InK3P2 in Ibam, no. 72; r2SCAN+rVV10; atomic volume 30.8 Å^3/atom
CrGeO6V in P42nm, no. 102, 600 K; r2SCAN+U; 3rd-order/2nd-order force ratio in percent for thermal displacements with classical statistics 19; percentage share of four-phonon interactions in the scattering of heat-conducting phonons 11; off-diagonal contribution to lattice thermal conductivity in percent 23
Cu2S5Sr2U in C2/m, no. 12; r2SCAN meta-GGA; theoretical direct gap E_g^dir 0.79 eV; theoretical fundamental gap including spin–orbit effects 0.39 eV
CaNiPd3O8 in R-3m; r2SCAN+U; theoretical E_g 1.69 eV